{"compound": "β-WB", "space_group": "Cmcm", "system": "dilute Cr impurity", "method": "r²SCAN", "E_sol(Cr_W) [eV]": -0.52, "solution energy of Cr on the W site at saturation [eV]": 0.08, "relaxation volume of Cr on the W site [Å3]": -2.5, "binding energy between a vacancy and substitutional chromium on the tungsten site [eV]": -0.27}
{"compound": "Ho3ScO6", "space_group": "R-3", "method": "a calculation of effective masses (r²SCAN on HSE06's structure, without spin-orbit coupling)", "electron effective mass in the lightest direction [m_e]": 0.50, "heaviest principal electron mass [m_e]": 0.58, "conduction-band density of states effective mass [m_e]": 0.53, "vertical energy gap from the conduction band edge to the next band up [eV]": 0.39, "minimum interband spacing to the next-higher band over near-edge electron states [eV]": 0.32, "energy of the lowest opposite-spin conduction state above the conduction band minimum [eV]": 0.00}